Calculated properties

According to ωB97M-V/C-PCM//B3LYP-D4, the aqueous oxidation of the Ge-Ge bond of GeH2(OH)-GeH3 (a cluster model of germanium) by peracetic acid (3 further explicit waters, etchant at 1 mol/L, multistep oxidation) (remark: this method missed its lab check; the change with temperature is unreliable; B3LYP-D4 and ωB97M-V disagree, so the saddle may be misplaced; probably too high, as this functional overestimates saddles with a long O-O bond; ωB97M-V's barriers for Ge and SiGe are far above those from measured etch rates) has a log10 of the Eyring rate constant per bond (s⁻¹) at 80 °C and 1 M etchant of -5.5.